Computed values

Calculations on an otherwise bare NiSi(010) slab (Pnma, with b the smallest lattice parameter) carrying 7.1 I adatoms per nm² (surface unit cell of 1.13 nm²) with r2SCAN+rVV10 (remark: a rebuilt layer, which a real surface needn't reach; from a provisional projection; the starting surface has a lower form) yield a mean ICOHP prior to modification of the retained back-bonds to Ni and Si neighbours, for surface Si later bound to 1 newly introduced I of -2.25 eV and an ICOHP_avg of unbroken back bonds to Ni and Si (modified surface, surface Si bonded to 1 added I) of -2.16 eV.